Computed values

Crystal; Case; Theory; Remark; Segregation energy from a substitutional site in bulk Rh (negative if bound) [eV]
Ge at the Rh Σ3 (112)[1-10] symmetric tilt GB (fcc); solute swapped for a Rh atom 3.6 Å from the plane of the boundary, one per 0.71 nm² of boundary area; DFT (r2SCAN); this method missed its lab check; -0.03